Calculated properties

crystal, symmetry, system, theory, remark, A_iso(²⁵Mg) [MHz], b(²⁵Mg) = (A∥ − a)/2 [MHz]
MgO, -, "complex of sodium at the magnesium position and a vacant magnesium site, charge -1, spin 1, about C2v symmetry, nucleus: Mg with 6 O at 2.04 to 2.15 Å, 2.15 Å from the atom with the most spin, mean of 4 alike", r2SCAN on HSE06 geometries, the isotropic part lacks core polarization, 1.17, -0.07
BN, "F-43m, No. 216", "complex of carbon at the nitrogen position and magnesium at the boron position, charge -1, spin 1/2, about C3v symmetry, nucleus: Mg with 3 N at 1.83 Å and 1 C at 1.88 Å, part of the defect, 1.88 Å from the atom with the most spin", DD-PBE0 on HSE06 geometries, the isotropic part lacks core polarization, -36.3, -6.91
cubic diamond (C), -, "complex of a substitutional magnesium atom and a substitutional tin atom, charge -1, spin 1/2, about C1 symmetry, nucleus: Mg with 9 C at 1.82 to 2.07 Å and 1 Sn at 2.30 Å, part of the defect, 1.82 Å from the atom with the most spin", PBEsol on HSE06 geometries, the isotropic part lacks core polarization, 1.93, -0.24
rutile (TiO2), -, "complex of magnesium at the titanium position and magnesium at the titanium position, charge -1, spin 1/2, about C1 symmetry, nucleus: Mg with 6 O at 1.90 to 2.07 Å, part of the defect, 2.07 Å from the atom with the most spin", PBEsol on HSE06 geometries, this charge is never the stable one; the isotropic part lacks core polarization, 1.48, -0.22